DFT results

When an O1 Sc6 Sn2(111) slab in Fm3̄m (10.2 Å thick film) is calculated with DFT-HSE06, the calculated band gap Eg is 0.00 eV.